W2C [P-31m], Zn migration by the vacancy mechanism, on W's site, paired with a vacancy of W by r2SCAN → zinc Bader net charge in the minimum-energy state 0.37 e, magnetic moment of Zn in the lowest-energy state 0 Bohr magnetons, defect-induced volume change upon relaxation, lowest-energy state -2.4 Å³, minimum Zn-C distance in the ground state 1.98 Å, minimum Zn-W distance in the ground state 2.56 Å
P42/nmc-phase HfO2 whose cation sites are 6.25% Tb and whose O sites are 1.56% vacant, the vacancies compensating the dopant, relaxed lattice parameters and positions (zero stress), one Hf30Tb2O63 SQS, no configurational averaging by PBEsol (remark: not checked against measurements) → min(apc, bpc, cpc) 5.065 Å, intermediate-length cell edge in the pseudocubic setting 5.076 Å, longest pseudocubic lattice parameter 5.146 Å
BAs [F-43m, cubic], Ge substituting for B at the As core of a 30° Shockley partial, Burgers vector 1/6⟨112⟩, line along ⟨110⟩, glide plane (111), core structure: glide set, with its core atoms paired along the line, one defect per 13.5 Å of line by HSE06 on r²SCAN geometries (remark: not checked against measurements) → most stable charge state at the dislocation core with the Fermi level at mid-gap -1 e, most stable charge state in the bulk with the Fermi level at mid-gap 1 e
amorphous phase of In-Ga-Zn-O with 1:2:1 cation stoichiometry, O atom (neighbours Ga at 1.91 Å (which has 3 O), In at 2.09 Å (6 O), In at 2.10 Å (6 O); 3.18 Å from the defect) at an O vacancy (charge 0; the missing O was bonded to 1 In and 2 Ga; nearest metals Ga at 1.5 Å, Ga at 1.8 Å, In at 2.9 Å, In at 2.9 Å and Zn at 3.2 Å) by HSE06 on r²SCAN geometries (remark: such values missed their lab check; a learned potential made the glass) → electric quadrupole coupling constant C_Q of the O-17 nucleus 3.50 MHz, electric field gradient asymmetry parameter 0.11
a shorted capacitor of wurtzite Al0.67Sc0.33N (0001) between Pt(111) electrodes, 8 cation planes thick, ordered alloy with zigzag chains of the rarer cation, fcc Pt strained to fit the film, abrupt single-domain model, with Hf in place of all the outermost cations at its top interface, polarized away from the top interface by spin-polarized r²SCAN+rVV10 on geometries relaxed without spin (remark: the same calculation in HSE06 missed its lab check) → electron barrier Φe at the interface with negative bound polarization charge 2.51 eV, electron barrier height for polarization directed toward the interface 1.92 eV, hole barrier height for polarization directed away from the interface 0.49 eV, φBp at the interface where P points from the film into the electrode 1.08 eV
non-crystalline SiO2 layer over a non-crystalline InGaZnO4 underlayer, In atom (bonded to 4 O at 2.08 to 2.14 Å and 1 Cl at 2.57 Å; bonded to the added Cl; 0.6 Å into the amorphous InGaZnO4 from the interface) at an O vacancy with added Cl (charge +1; 1.5 Å into the amorphous InGaZnO4 from the interface) in a stack by HSE06 (remark: one small model of the interface) → IAO-derived net atomic charge q(In) in the ground state 1.21 e
m-phase (P21/c) ZrO2 containing 6.25 at.% Al on a cation basis and compensating V_O on 1.56% of the O sites, with Al successively filling adjacent cation planes parallel to (001) of the polar phase, Zr30Al2O63 supercell, zero stress by LDA → orientationally averaged static dielectric constant, clamped cell 20.0, lowest principal static κ at fixed strain 16.7, intermediate principal clamped static permittivity ε^S 20.9, largest eigenvalue of the static dielectric tensor at fixed strain 22.3
4H-SiC [P63mc], As on Si's site next to Ti on Si's site, 4H polytype, charge 0, spin 1/2, on the hexagonal site of Si and the quasi-cubic site of Si, about Cs symmetry, nucleus: Si with 4 C at 1.85 to 1.91 Å, 2.96 Å from the atom with the most spin, mean of 2 alike by HSE06 (remark: the isotropic part lacks core polarization) → smallest-magnitude principal value of the ²⁹Si hyperfine tensor -9.77 MHz, intermediate-magnitude principal value of the ²⁹Si hyperfine tensor -10.3 MHz, largest-magnitude principal component of A(²⁹Si) -12.0 MHz
CuAu-I ordered In0.5Ga0.5As [P-4m2, tetragonal], Si_Ga–V_As pair, In and Ga in alternate (001) planes (the real alloy is mostly random), charge 0, Cs symmetry, local vibrational mode: the highest of 3 by r2SCAN → vibrational frequency in the harmonic approximation 302 cm^-1, vibrational wavenumber in the harmonic approximation using a cell with 64 sites and a single k point 316 cm^-1, ω_harm (defect ²⁸Si → ³⁰Si) 295 cm^-1
(101) facet of SiO2 in the α-cristobalite phase capped with 4.9 NH2 per nm², surface N atom (bonded to 3 H and Si; donating an H bond to Cl, donating an H bond to N; level with the adsorbate-free surface's top heavy atom) beside reacted HCl (split into Cl (with no bond to the surface) and H (on N)), at a coverage of 0.61/nm² by PBEsol ΔSCF on r²SCAN+rVV10 geometries (remark: its lab check passed, but had no case like this; one of several forms of this termination; the surface is metastable, as it has a lower form; other products may be lower) → N 1s BE (vs. E_vac of the adsorbate-free surface, one-point calibration to experiment) 405.04 eV
α-PbO2-structured TiO2 with 1 Mg_Ti and 1 W_Ti substitutions in 16 formula units, most favorable arrangement found, P1 symmetry, no external stress by HSE06 on r²SCAN+rVV10 geometries (remark: not checked against measurements; the α-PbO2-type cell's phonons weren't tested) → calculated band gap 4.17 eV
indium zinc oxide (amorphous, 1 In per 2 Zn), O atom (bonded to 4 Zn; 3.47 Å from the defect) at an O vacancy (charge 0; the missing O was bonded to 3 Zn; nearest metals Zn at 1.5 Å, Zn at 1.7 Å, Zn at 1.7 Å, Zn at 2.9 Å and Zn at 3.2 Å) by HSE06 on r²SCAN geometries (remark: such values missed their lab check; a learned potential made the glass) → electric quadrupole coupling constant C_Q of the O-17 nucleus 2.23 MHz
amorphous phase of In-Ga-Zn-O with 2:1:3 cation stoichiometry, H on metal at interstitial H (charge -1) by r2SCAN (remark: such values missed their lab check, which had only other elements; a learned potential made the glass; some sites aren't minima in HSE06; some sites include a lasting rearrangement of the glass; most sites probably have a lower form) → ²H NQCC magnitude abs(C_Q), averaged over the 3 sites where it is bonded to 1 In and 1 Ga 0.066 MHz, ²H NQCC magnitude abs(C_Q), averaged over the 5 sites where it is bonded to 1 In and 1 Zn 0.067 MHz, magnitude of the ²H quadrupole coupling constant C_Q (e²qQ/h), mean of 7 sites bonded to 2 Zn 0.061 MHz, magnitude of the ²H quadrupole coupling constant C_Q (e²qQ/h), mean of 3 sites bonded to 3 Zn 0.061 MHz
zincblende GaAs, C_As–Ga_As pair, charge -1, Cs symmetry, local vibrational mode: the highest of 3 by r2SCAN (remark: the structure may be metastable in r2SCAN; may depend on the cell's size and k-points) → proportion of the vibrational mode's kinetic energy localised on the carbon of the defect 0.93, kinetic energy fraction of the mode localized on a Ga neighbor at 2.02 Å from the defect C 0.04, angle between ⟨110⟩ and the displacement of the defect C atom 7 degrees
zincblende ZnTe, Al_Zn–P_Te pair, charge 0, C3v symmetry, local vibrational mode: the 3rd highest of 6 found about its light atoms, 2-fold degenerate by PBEsol at r²SCAN's lattice (remark: the defect has a further local mode, which wasn't calculated; further local modes may be missing) → vibrational wavenumber in the harmonic approximation using a cell with 64 sites and a single k point 264 cm^-1
pristine Pt(111), ordered monolayer of the phosphonic acid C12H27O3P (R-PO(OH)2 → RPO3H* + ½ H2, R = dodecyl), 4.28 × 10¹⁴ molecules/cm², 2 per cell by rev-vdW-DF2 → number of tail bonds in the gauche conformation 0 per cell, avg. no. of bonds to substrate 2 per molecule, average distance from the adsorbate's O to the surface Pt atoms it is bonded to 2.19 Å
amorphous In-Zn oxide (In:Zn = 2:1), O atom (bonded to 1 In and 2 Zn; 1.71 Å from the defect) at interstitial H (charge +1; as a hydroxyl; nearest metals Zn at 2.5 Å, In at 2.6 Å, In at 2.6 Å, Zn at 2.7 Å and In at 2.8 Å) by LAK on r²SCAN geometries (remark: such values missed their lab check; a learned potential made the glass) → electric quadrupole coupling constant C_Q of the O-17 nucleus 4.42 MHz
gaseous WSCl, name: chlorosulfidotungsten by binary-encounter-Bethe (BEB) theory on G0W0 levels//ωB97X-D3(BJ) (remark: not checked against measurements) → total electron ionization cross section at 10 eV 0.162 Å², total electron ionization cross section at 12 eV 1.07 Å², total electron ionization cross section at 15 eV 3.31 Å², total electron ionization cross section at 20 eV 6.57 Å², total electron ionization cross section at 30 eV 10.4 Å², total electron ionization cross section at 50 eV 12.9 Å²
the reaction SiHCl3* → SiHCl2* + Cl* on Ni/Si-terminated NiSi(111) precovered with 8.6 CO per nm², 1.16 nm² cell by harmonic transition-state theory on RPBE//rev-vdW-DF2 (remark: the barrier may be too high, as the path starts above the reactants' lowest state; the surface itself rearranges; the layer rearranges into a higher form than its reference, and a lower one may exist; further bonds break past the saddle) → log10(sr) at 300 °C, with sr the reactive sticking coefficient without blocking by the layer -35.5
monoclinic HfO2 [P21/c], Mg on Hf's site next to Nb on Hf's site, charge -1 by r2SCAN (remark: such values missed their lab check) → initial-state O 1s BE shift vs. pristine bulk (one atom at 3.1 Å from the defect center, lower-valued of 2 distinct environments there) -0.59 eV, initial-state ΔEB(O 1s) w.r.t. perfect crystal (one atom at r = 3.1 Å from defect center, higher-valued of 2 site types at this r) -0.08 eV, initial-state O 1s BE shift vs. pristine bulk (one atom at 3.4 Å from the defect center, lower-valued of 2 distinct environments there) -0.66 eV, initial-state ΔEB(O 1s) w.r.t. perfect crystal (one atom at r = 3.4 Å from defect center, higher-valued of 2 site types at this r) -0.02 eV, initial-state ΔBE(O 1s) vs. defect-free crystal (single atom at r = 3.8 Å from defect center) 0.00 eV, initial-state ΔBE(O 1s) vs. defect-free crystal (single atom at r = 4.0 Å from defect center) -0.72 eV
single Al adatom at an A step (with a square microfacet) of Pd(111) by PBEsol (remark: the same calculation in r2SCAN+rVV10 missed its lab check on metal adatoms; one such structure, met by chance) → adsorption energy relative to the gas-phase atom after incorporation into or restructuring of the surface -6.236 eV
Si3Ge (P-4m2) doped with beryllium to 7.5×10²⁰ cm⁻³ (6.25% of the germanium sites), chemically ordered alloy, periodic neutral impurities, r2SCAN lattice of the undoped host, spin-orbit coupling neglected by HSE06 on r²SCAN geometries (remark: this method missed its lab check) → calculated Eg(charged) − Eg(neutral) for the undoped host with as many holes in jellium -0.019 eV, optical effective mass of the undoped host with the same number of holes in a jellium background 0.371 m_0, bare plasma energy of the undoped host with the same number of holes in jellium 2.37 eV
WO2Cl2* → WO2Cl* + Cl* on the Si-terminated tetragonal WSi2(112) surface with 4.8 CH3/nm² preadsorbed, 1.24 nm² surface supercell by harmonic transition-state theory on rev-vdW-DF2 (remark: this method missed its lab check on clean surfaces' barriers; the barrier may be far too high, as the path may not begin at the reactant's lowest pose; the saddle has no imaginary mode on a rigid slab; the surface itself rearranges; the layer rearranges into a higher form than its reference, and a lower one may exist; may be too fast, as any rise to the separated fragments isn't counted) → log10(sr) at 300 °C, with sr the reactive sticking coefficient without blocking by the layer -6.5
an In vacancy near the interface of Al2O3 on As-terminated In0.5Ga0.5As(001), 8.4 Å into the In0.5Ga0.5As from interface 2, the lower As-terminated (001) face of In0.5Ga0.5As against Al2O3, at a site bonded to 4 As by HSE06 (remark: one site in one model; the defect moves or rebonds away from this site; not converged with the cell's size; this method missed its lab check; includes rebonding) → mass-weighted distortion ΔQ (+3/+1) 33.6 amu^½ Å
P_Ru substitutional defect at the RuAl(110)/Ti(0001) coincidence-lattice interface, occupying the Ru lattice site 1.0 Å from the boundary plane, 1.26 nm² of interface per impurity atom, 10:18 surface cell coincidence, in-plane misorientation 5.3°, Ti slab strained by -2.2% and -4.2% by r2SCAN (remark: not checked against measurements; an idealized interface, with no sites tried inside the Ti) → E_seg vs. substitutional solute in bulk RuAl (E_seg < 0: segregation favored) -0.30 eV
diamond-cubic Ge [Fd-3m], As on Ge's site next to Si on Ge's site, at the measured lattice, charge +1, C3v symmetry, local vibrational mode: the highest of 2, 2-fold degenerate by RPBE → vibrational wavenumber in the harmonic approximation using a cell with 64 sites and a single k point 389 cm^-1
single Cl-for-O substitution in amorphous-phase InGaZnO4, at an O position whose bonds measured 1.89 and 1.89 Å to Ga and 2.20 Å to In before the defect was introduced by HISS (remark: a learned potential made the glass; not checked against measurements; one site in one model) → Fermi level, counted upwards from the conduction band minimum, at which the ion takes two electrons and parts into a neutral O vacancy and a distant ion (charge +1) -0.03 eV
HfO2(-111) (monoclinic, fluorinated surface, 18.3 F/nm²), reaction Hf(acac)2* + F* + Hacac(g) → Hf(acac)3* + HF(g) at a top Hf atom (originally bonded to 6 F; already out on the surface, 6.3 Å from its lattice site), reconstructed surface, 1.31 nm² cell by r²SCAN+rVV10 (remark: not checked against measurements; crowded by its periodic images; the surface has many rebuilt forms, and lower ones may exist; the surface is metastable, as it has a lower form) → reaction energy of the ligand uptake step -0.06 eV
titanium silicide (TiSi2) [Cmcm, orthorhombic], freestanding NW (wire axis ∥ [100], D = 0.45 nm), 4 atoms per unit cell, composition TiSi3 by RPBE on rescaled r²SCAN geometries (remark: partly reconstructed from the ideal cut) → density of states at the Fermi level 0.886 states/(eV atom)
molybdenum phosphide (MoP) [P-6m2, hexagonal], chlorine interstitial migration, Cl replacing P by kick-out, maximum-energy transition state for migration along [001], coordination of Cl: 4 Mo + 2 P, host P shifted off lattice sites by r2SCAN → partial charge on chlorine from Bader analysis -0.67 e, QTAIM atomic basin volume of Cl 14.6 Å³
gas-phase dissociative electron attachment e⁻ + SeMe(NHtBu) → SeMe + NHtBu⁻ by B2GP-PLYP-D3(BJ)//ωB97X-D3(BJ) (remark: not checked against measurements) → thermochemical reaction threshold ΔE(0 K) 1.54 eV
elementary step TiCl4* + SiCl3* → TiCl3* + SiCl4* on Si/Ti-terminated Ti5Si3(0001) by harmonic transition-state theory on rev-vdW-DF2 (remark: this method missed its lab check on barriers; the program warned about an electronic state; a much lower path may exist; only an estimate, as no saddle converged; further bonds break past the saddle) → log10 of the site-normalized forward rate constant in s⁻¹ at unit coverages, 200 °C -5.6, log10 of the site-normalized forward rate constant in s⁻¹ at unit coverages, 300 °C -2.2, log10 of the site-normalized forward rate constant in s⁻¹ at unit coverages, 400 °C 0.1, log10 of the site-normalized backward rate constant in s⁻¹ at unit coverages, 300 °C -1.4